First-principles data

| crystal | symmetry | case | theory | remark | D(E) averaged from about 0.4 eV below to about 0.4 eV above EF [states/eV per atom] |
|---|---|---|---|---|---|
| WC-type VN | P-6m2 | C substituting for N, 12.5% C | PW91 | doubtful | 0.351 |
| Na2BaNBr | P4/mmm | Cd substitutional on Na, 25% Cd | PBE+D3 | - | 0.193 |
| La-Th-Zn compound LaTh3Zn2 | Fmm2 | neutral Zn-site vacancy, 24-atom cell | r²SCAN | - | 1.116 |
| face-centered cubic Cd | - | - | SCAN | doubtful | 0.364 |